compound & system & method & remark & energy above the bulk rutile polymorph (P42/mnm) plus free H$_2$O at 0 K [meV per cation] \\
\hline
free-standing GeO$_2$(001) thin film (rutile, P42/mnm, 10 cation layers) & 2×2 cell, with 4 H2O taken up on each face per 78 Å² cell & PBEsol on r2SCAN+rVV10 geometries & not checked against measurements & 111.9 \\